{"compound": "Nb3Si2", "space_group": "P4/mbm", "method": "r²SCAN+D3(BJ)", "cell volume per atom [Å³/atom]": 15.6}